Ba4ZnCd3Sn4 in Imm2
functional: MACE-MPA-0 (machine-learned potential)
remark: doubtful: the cell and its end members may not have kept one structure
ΔH_mix relative to BaZnSn (P63/mmc) and BaCdSn (P63/mmc): 4.516 meV/atom